At the r2SCAN meta-GGA level, the lead tin telluride Pb$_{3}$SnTe$_{4}$ (space group C2/m, monoclinic) (remark: doubtful) shows an effective mass of electrons of 0.15 m_e. At the HSE06 hybrid DFT level, intermetallic Cr$_{3}$Sn (space group Pm$\bar{3}$n, cubic) shows a D(E) averaged from about 0.4 eV below to about 0.4 eV above E$_{F}$ of 0.613 states/eV per atom. At the r2SCAN meta-GGA level, intermetallic PtAuIn$_{3}$ (space group P2/c, monoclinic) (superlattice, 2/2 stacking) shows a mean atomic volume of 21 Å3/atom. According to DFT-LDA, intermetallic Hf$_{2}$Zn (space group I4/mmm, tetragonal) has a formation energy from the elements of -0.2 eV/atom. According to HSE06 hybrid DFT, intermetallic Ti$_{2}$Co$_{4}$IrPt (space group P4/mmm, tetragonal) (superlattice, 1/1 stacking) has a theoretical band gap of 0.0 eV. According to BEEF-vdW, LiNbRuPb (space group F-43m) has an effective mass of electrons of 0.41 m_e. According to HSE06 hybrid DFT, the yttrium tantalum niobium oxide Y$_{2}$TaNbO$_{8}$ (space group I$\bar{4}$, tetragonal) (superlattice, 1/1 stacking) has an energy at which optical absorption first reaches 10 per micrometre of 5.899 eV, a R(589 nm) of 12.26 %, a refractive index n (λ = 589 nm) of 2.078, an optical constant k at λ = 589 nm of 0.000, a refractive index n (λ = 193 nm) of 2.878 and an optical constant k at λ = 193 nm of 0.478. At the GW (G₀W₀@r2SCAN) level, CuBS$_{2}$ (space group I$\bar{4}$2d, tetragonal) shows a median ħω of optical transitions of 6.558 eV.